When In2GaP3 [I-4m2] (at 8 GPa) is calculated with r²SCAN, the volume is 21.8 Å³ per atom.